{"compound": "WSi₂C₃ (100)", "space_group": "I4̄m2", "system": "slab thickness = 4.7 Å", "method": "HSE06", "valence band maximum below the vacuum level [eV]": 5.36}
{"compound": "SrO₂ (100)", "space_group": "Immm", "system": "slab thickness = 18.9 Å", "method": "HISS", "valence band maximum below the vacuum level [eV]": 4.85}
{"compound": "ScAl₅N₆ (101̄0)", "space_group": "P31m", "system": "slab thickness = 4.8 Å", "method": "HLE16", "valence band maximum below the vacuum level [eV]": 6.59}
{"compound": "ordered AlP₀.₂Sb₀.₈ (112̄0)", "space_group": "R3m", "system": "slab thickness = 6.4 Å", "method": "PBEsol", "valence band maximum below the vacuum level [eV]": 5.06}
{"compound": "ThCu₂P₂ (112̄0)", "space_group": "P3̄m1", "system": "slab thickness = 5.9 Å", "method": "PBEsol", "valence band maximum below the vacuum level [eV]": 3.75}
{"compound": "Mo5S6Se4", "space_group": "Cm", "system": "sheet, 1 layer", "method": "r²SCAN+D3(BJ)", "valence band maximum below the vacuum level [eV]": 5.88}
{"compound": "Sr₂AsI", "system": "(112̄0)-oriented slab, approximately 9 Å thick, indexed in the ordered unit cell, with N on the outermost As sites", "method": "PBEsol", "valence band maximum below the vacuum level [eV]": 2.78}
{"compound": "CsClF₆ (112̄0)", "space_group": "R3̄m", "system": "slab thickness = 14.3 Å", "method": "PBEsol+D3", "valence band maximum below the vacuum level [eV]": 7.43}
{"compound": "BaH₄O₂Br₂ (001)", "space_group": "C2/c", "system": "slab thickness = 15.2 Å", "method": "r²SCAN+D3(BJ)-ATM", "valence band maximum below the vacuum level [eV]": 6.77}
{"compound": "ordered In₀.₂Ga₀.₈P₀.₈Sb₀.₂ (100)", "space_group": "Imm2", "system": "slab thickness = 4.0 Å", "method": "r²SCAN", "valence band maximum below the vacuum level [eV]": 5.64}
{"compound": "Ag₂GeS₂Te (010)", "space_group": "Imm2", "system": "slab thickness = 5.9 Å", "method": "r²SCAN+D3(BJ)", "valence band maximum below the vacuum level [eV]": 5.11}
{"compound": "SrBiSe₂F", "system": "two-dimensional (2D) nanosheet", "method": "LDA", "valence band maximum below the vacuum level [eV]": 5.52}